Calculated properties

Q: What does DFT-PBEsol give for Ag (elemental silver) [Fm$\bar{3}$m, No. 225] (in tension along [100], other stresses relaxed)?
A: The true tensile stress (at 1% tensile strain) is 0.55 GPa, the true tensile stress (at 2.5% tensile strain) is 1.47 GPa, the true tensile stress (at 5% tensile strain) is 3.17 GPa, the true tensile stress (at 7.5% tensile strain) is 4.95 GPa and the true tensile stress (at 10% tensile strain) is 6.76 GPa.

Q: What does DFT-r2SCAN give for one impact of a neutral 25 eV Ar atom on bare α-SiO$_{2}$ (quartz) (0001), siloxane-closed (incident along the normal, aimed at a point 0.1 Å from the highest Si atom, on a line that passes 1.57 Å from O at the top and 1.51 Å from O 0.1 Å below the top, slab at 0 K, at the moment of the greatest force on the projectile) (remark: not checked against measurements; one trajectory, not a mean)?
A: The potential energy (relative to the slab at rest and the projectile far away) is 15.79 eV.

Q: What does r2SCAN on HSE06 geometries give for an Al-vacancy complex (V$_\text{C}$–Al$_\text{C}$) in C (carbon) [Fd$\bar{3}$m, No. 227] (charge -1, spin 1, about D3d symmetry, nucleus: C with 3 C at 1.51 to 1.52 Å and 1 Al at 2.02 Å, with the most spin, mean of 6 alike)?
A: The net spin on the atom (in its Voronoi cell) is 0.225 electrons.

Task: estimate the PBEsol ΔSCF on r2SCAN+rVV10 geometries result for a C atom (bonded to 2 H, C and Zn; C-C 1.53 Å, C-Zn 1.97 Å) of intact adsorbed ZnEt2 on Ru(0001) with a quarter monolayer of atomic oxygen adsorbed at hcp hollows in a (2×2) arrangement (coverage 0.57 per nm²) (remark: not checked against measurements; at best metastable, as a reacted form is lower).
Answer: core-level C 1s binding-energy shift (relative to C bonded to 2 H, C and Zn in gaseous ZnEt2, after adding the adsorbate-free surface's work function) -1.15 eV

Task: estimate the BEEF-vdW on rev-vdW-DF2 geometries result for an ordered monolayer of the carboxylic acid C3H6O2 (R-COOH → RCOO* + ½ H2, R = ethyl) on bare Al(111) (remark: not checked against measurements; a thicker slab binds a little more weakly; a small difference, which magnifies errors).
Answer: reaction energy per added molecule (on going from 3.63 to 4.15 per nm², negative if favourable) -1.8 eV and reaction energy per added molecule (on going from 4.15 to 4.84 per nm², negative if favourable) -1.7 eV

Q: What does RPBE//r2SCAN+rVV10 give for the reaction 1/2 N2(g) → N(surface) on N-covered Nb(110) at a coverage of 13.0 N atoms/nm², starting from the clean surface (0.92 nm² cell) (remark: r2SCAN+rVV10 missed its lab check; a rebuilt layer, which a real surface needn't reach)?
A: The mean reaction energy (from zero up to this coverage) is -2.06 eV and the mean reaction energy (from 9.8 per nm² up to this coverage) is -1.94 eV.

Q: What does DFT-HSE06 give for Ga-site Ru (Ru$_\text{Ga}$) in ordered Ga$_{0.25}$Al$_{0.75}$P [P$\bar{4}$3m, No. 215] (an ordered alloy) (remark: a charge may not be stable)?
A: The lowest stable charge is -2 e.

Q: What does TASK on r2SCAN geometries give for Zn2SnO4 (P4122) with In on 12.5% of the Zn sites (3.1×10²¹ cm⁻³) (periodic array of neutral dopants, site beside 4 O, at the undoped r2SCAN lattice, site symmetry 2, no spin-orbit coupling) (remark: not checked against measurements; another form is close in energy, and other methods may prefer it)?
A: The number of free electrons per dopant is 1.

Q: What does HSE06 on r2SCAN+rVV10 geometries give for polar orthorhombic (Pca21) HfO$_{2}$ with Mg on 3.12% of the cation sites and Mo on 3.12% of the cation sites (stress-free, one quasi-random Hf30MgMoO64 cell, uniform polarization reversal through the tetragonal structure) (remark: not checked against measurements)?
A: The switching barrier is 53.4 meV per formula unit.

Task: estimate the DFT-PBEsol result for antisite disorder in Al3Y [P63/mmc] (long-range order parameter 0.75, where 1 is ordered and 0 random) (remark: the lattice partly rebuilt itself on relaxing).
Answer: density of states at the Fermi level 0.44 states/(eV atom) and energy above the perfect crystal 0.132 eV/atom

Task: estimate the DFT-PBEsol result for a free-standing (110) slab, 0.73 nm thick, of Ni (nickel) [Fm$\bar{3}$m, No. 225] (6 atomic layers, 300 K, current along [001]) (remark: not checked against measurements).
Answer: ballistic conductance per width 13.4 G₀/nm, ballistic conductance per cross-sectional area 1.41 ×10¹⁵ S/m², ratio to the bulk's ballistic conductance per area 0.727, ratio to the bulk's conductivity (at the same constant relaxation time) 0.679 and share of the ballistic conductance in the majority spin channel 34 %

Q: What does rev-vdW-DF2//r2SCAN+rVV10 give for the removal of one surface atom as NH3(g) on restructured amorphous Si$_{3}$N$_{4}$ surface bearing NH$_{2}$ and NH following uptake of 5.2 HF per nm² (1.16 nm² cell) (remark: not checked against measurements; a rebuilt layer, which a real surface needn't reach; an upper bound; one patch of a glass that a learned potential made; the starting surface has a lower form)?
A: The removal energy (at the easiest site found, with any ligands taken from the surface) is 0.53 eV.

Task: estimate the PBEsol on r2SCAN+rVV10 geometries result for a substrate-free ZrO$_{2}$ film 6 cation layers thick, cut parallel to the ($\bar{1}$11) plane of the monoclinic P21/c crystal (with 2 H2O taken up on each face, doped with 2 La for Zr and 1 O vacancy per 44 Å² cell, dopants in the second cation layer) (remark: not checked against measurements; sensitive to the arrangement of H).
Answer: change on doping in the vacuum-level step (face near the dopants minus far face) -0.42 eV

Q: What does rev-vdW-DF2 + harmonic transition-state theory give for inward diffusion of F at the Co/Si-terminated CoSi(100) surface (the most weakly bound atom of an adsorbed layer of 5.1 F atoms/nm² (4 per cell), with the others left on the surface, from its most stable site on the surface to that up to 2.15 Å deep) (remark: not checked against measurements; the saddle leads to a state with another adatom moved)?
A: The log10 of the rate constant in s⁻¹ (200 °C) is -36.1, the log10 of the rate constant in s⁻¹ (300 °C) is -27.7 and the log10 of the rate constant in s⁻¹ (400 °C) is -21.8.

Task: estimate the DFT-r2SCAN result for a (111)-oriented surface of AlN (aluminium nitride) [F$\bar{4}$3m, No. 216] (20.2 Å slab, relaxed in the 1×1 cell, cut between atomic planes 1.89 Å apart, with Al outermost on one side and N on the other, on the side cut with N outermost, for the outermost N atom) (remark: may depend on the slab's thickness).
Answer: outward displacement from the bulk site -0.22 Å, lateral displacement from the bulk site 1.78 Å, Bader charge -1.91 e, shortest N-Al distance 1.829 Å and atomic magnetic moment 0.42 μB

Q: What does DFT-HSE06 give for Re on Ga's site in wurtzite GaN [P63mc] (charge +1, spin 1/2, about Cs symmetry, nucleus: Ga with 4 N at 1.93 to 1.98 Å, 3.25 Å from the atom with the most spin, mean of 2 alike) (remark: the isotropic part lacks core polarization)?
A: The isotropic ⁶⁹Ga hyperfine coupling a is -8.97 MHz and the axial ⁶⁹Ga hyperfine coupling b (A∥ = a + 2b) is -0.49 MHz.

Task: estimate the RPBE on r2SCAN+rVV10 geometries result for a shorted capacitor of wurtzite Al0.67Sc0.33N (0001) between Mo(110) electrodes (8 cation planes thick, ordered alloy with zigzag chains of the rarer cation, bcc Mo strained to fit the film, abrupt single-domain model, with 1/3 H added for each outermost cation at its top interface, polarized toward the top interface) (remark: not checked against measurements).
Answer: shift of the top interface's electron barrier from the stoichiometric interface's -0.02 eV

Q: What does ωB97M-V/SMD//B3LYP-D4 with no outer waters give for [Cd(C$_{2}$H$_{3}$O$_{2}$)(OH)(H$_{2}$O)$_{3}$] dissolved in water (distorted trigonal bipyramidal, singlet, ligand bound by 1 carboxyl O; ligand, in any protonation state: acetate)?
A: The Wiberg bond order from Cd to the ligand's carboxyl O is 0.16, the Wiberg bond order from Cd to hydroxide is 0.27, the lowest Wiberg bond order from Cd to water is 0.07 and the highest Wiberg bond order from Cd to water is 0.09.

Task: estimate the LAK on r2SCAN geometries result for an In atom (bonded to 5 O; 3.27 Å from the defect) at interstitial H (charge -1; as a hydroxyl; nearest metals In at 2.3 Å, Zn at 2.5 Å, In at 2.5 Å, In at 2.7 Å and Zn at 3.0 Å) in amorphous mixed oxide of indium, gallium and zinc in the atomic proportions 5:1:3 (remark: such values missed their lab check, which had only other elements; a learned potential made the glass; metals trap two of the electrons, and in HSE06 such forms are almost never as stable as charge +1; includes a lasting rearrangement of the glass).
Answer: quadrupole coupling C_Q of ¹¹⁵In -198 MHz

Q: What does RPBE//rev-vdW-DF2 give for N$_{2}$O* → NO* + N* on Pt(111) (remark: not checked against measurements)?
A: The reaction energy (each species adsorbed separately) is -0.47 eV.

Task: estimate the DFT-r2SCAN result for an O atom (bonded to 1 Ga and 3 Zn; 3.34 Å from the defect) at an O vacancy holding one H (charge -1; as H on metal; the missing O was bonded to 3 Ga; nearest metals Ga at 1.5 Å, Ga at 1.9 Å, Ga at 2.0 Å, Zn at 2.5 Å and Zn at 3.4 Å) in amorphous ternary oxide containing gallium and zinc in a mole ratio of 1 to 2 (remark: not checked against measurements; a learned potential made the glass; it may ionize in a larger cell; metals trap two of the electrons, and in HSE06 such forms are almost never as stable as charge +1; without the cell's charged background, about 0.2 eV higher per unit of positive charge; with the core hole its sign may differ).
Answer: initial-state O 1s binding-energy shift (relative to its element's mean in the defect-free film) -0.37 eV and initial-state O 1s binding-energy shift (relative to the same atom without the defect) -0.46 eV

Task: estimate the LAK on r2SCAN geometries result for an O atom (bonded to 1 In and 3 Zn; 3.34 Å from the defect) at an O vacancy holding two H (charge +2; as one H on metal and a hydroxyl; the missing O was bonded to 2 In and 1 Zn; nearest metals Zn at 1.9 Å, In at 2.0 Å, In at 2.0 Å, In at 3.2 Å and Zn at 3.9 Å) in amorphous ternary oxide containing indium and zinc in a mole ratio of 1 to 2 (remark: such values missed their lab check; a learned potential made the glass; the sign means little, as η is near 1).
Answer: quadrupole coupling C_Q of ¹⁷O 1.72 MHz

Q: What does rev-vdW-DF2 give for bond cleavage in HCOOH* to yield HCOO* and H* on Ir(111) with an acetylacetonate adlayer of 3.1 ligands nm⁻² (1.61 nm² cell, acac: acetylacetonate) (remark: the layer has a lower arrangement that the search missed; counts from the reactant's rearranged layer; the top may be too high, as its layer is in a higher form than the reactant's; the search may have missed a lower arrangement of the layer)?
A: The O-H distance in the transition state (breaking bond) is 1.25 Å, the magnitude of the transition state's imaginary frequency (rigid slab) is 838 cm-1, the net Bader charge on the adsorbate in the transition state is -0.22 e and the zero-point correction to the forward barrier is -0.17 eV.

Q: What does HSE06 on r2SCAN+rVV10 geometries give for o-Hf$_{0.5}$Zr$_{0.5}$O$_{2}$ (Pca2₁, polar) (clamped to the polar phase's (101) plane at -3% biaxial strain, in its own lowest orientation, one quasi-random Hf16Zr16O64 cell) (remark: not checked against measurements)?
A: The energy relative to the polar Pca21 film is 0.0 meV per formula unit.

Task: estimate the DFT-r2SCAN result for an O-on-N antisite defect (O$_\text{N}$) in sinoite (disilicon dinitride oxide) (net spin 0 μB at charge +1 and 1 μB at charge 0) (remark: one charge is never the lowest (negative U); such energies were too low in their lab check).
Answer: vertical photoionization energy (electron release from charge 0) 4.62 eV and vertical emission energy if radiative (hole capture at charge 0) 1.01 eV

Q: What does LAK ΔSCF on r2SCAN geometries give for an O atom (neighbours Ga at 1.81 Å (which has 4 O), Zn at 1.89 Å (4 O), Ga at 1.90 Å (3 O); 2.96 Å from the defect) at an O vacancy (charge 0; the missing O was bonded to 1 Ga and 2 Zn; nearest metals Ga at 1.5 Å, Zn at 1.8 Å, Zn at 2.1 Å, Ga at 2.8 Å and Ga at 3.3 Å) in amorphous ternary oxide containing gallium and zinc in a mole ratio of 1 to 1 (remark: not checked against measurements; a learned potential made the glass)?
A: The core-level O 1s binding-energy shift (relative to its element's mean in the defect-free film) is -0.04 eV.

Task: estimate the harmonic transition-state theory on RPBE//rev-vdW-DF2 result for the reaction Cu(hfac)2* → Cu(hfac)* + hfac* on Al/Cu-terminated θ-CuAl2(101) (hfac: hexafluoroacetylacetonate) (remark: the surface itself rearranges; the program warned about an electronic state; it probably has a faster way to split; no saddle was found on the path; further bonds break past the saddle).
Answer: log10 of the backward rate constant in s⁻¹ (300 °C, per site at unit coverages) 9.7

Q: What does binary-encounter-Bethe (BEB) theory on G0W0 levels//ωB97X-D3(BJ) give for gaseous TeMe2 (name: dimethyltellurium) (remark: not checked against measurements)?
A: The total electron-impact ionization cross section at 50 eV is 12.4 Å², the total electron-impact ionization cross section at 70 eV is 12.4 Å², the total electron-impact ionization cross section at 100 eV is 11.5 Å², the total electron-impact ionization cross section at 200 eV is 8.58 Å², the total electron-impact ionization cross section at 500 eV is 4.80 Å² and the total electron-impact ionization cross section at 1000 eV is 2.85 Å².

Task: estimate the PBEsol ΔSCF on r2SCAN+rVV10 geometries result for an S atom (bonded to Ti of the surface) of adsorbed atomic S on bare, unpassivated (100) TiN (coverage 0.86 per nm²) (remark: not checked against measurements; a bond of the surface opens).
Answer: core-level S 2p3/2 binding-energy shift (relative to S bonded to 2 H in gaseous H2S, after adding the adsorbate-free surface's work function) -7.24 eV

Q: What does rev-vdW-DF2 give for SiCl$_{3}$N(C(CH$_{3}$)(NCH$_{3}$))(CH$_{3}$) adsorbed on Co/Si-terminated CoSi$_{2}$(110) (remark: a lower, chelated state may have been missed)?
A: The shortest bond from adsorbate N to surface Co is 2.05 Å, the longest C-N bond length within the adsorbate is 1.48 Å, the C-C bond length within the adsorbate is 1.50 Å, the N-Si bond length within the adsorbate is 1.73 Å and the longest Si-Cl bond length within the adsorbate is 2.05 Å.

Q: What does r2SCAN+rVV10 give for the band of the torsion of OH bonded to Zr (mixed with the bend of OH bonded to Hf and Zr; one mode per cell) at the reacting site after the step O-HfCl3* + H2O → O-HfCl2(OH)* + HCl (earlier: HfCl4 binds at O-H and loses Cl as HCl) on hydroxylated monoclinic ZrO$_{2}$($\bar{1}$11) slab carrying 4.5 bridging OH groups per square nanometer (1.3 nm² cell) (remark: such values missed their lab check in r2SCAN+rVV10; the product may have lower forms)?
A: The harmonic wavenumber is 577 cm-1.

Task: estimate the harmonic transition-state theory on RPBE//rev-vdW-DF2 result for the decomposition of SiH$_{2}$Cl$_{2}$* to SiHCl$_{2}$* + H* over Ni/Si-terminated NiSi(111) in the presence of preadsorbed atomic chlorine (6.9 atoms/nm²) (1.16 nm² cell) (remark: the layer rearranges into a higher form than its reference, and a lower one may exist).
Answer: log10 of the backward rate constant in s⁻¹ (300 °C, per site at unit coverages) 9.5